First-principles data

free-standing (101) slab of tetragonal (P42/nmc) Hf$_{0.5}$Zr$_{0.5}$O$_2$ with 6 cation layers, indexed on a 3.6 × 3.6 × 5.2 Å cell, Hf and Zr in alternate planes, bare, doped with 2 Ga for Hf and 1 O vacancy per 45 Å² cell, dopants in the middle layers | LDA on r2SCAN+rVV10 geometries (remark: not checked against measurements; the doped film is only metastable) | Ga solution energy with β-Ga$_2$O$_3$ as the Ga source and monoclinic HfO$_2$ as the sink: 0.797 eV per Ga | absolute difference in vacuum-level step between the doped and undoped films: 0.06 eV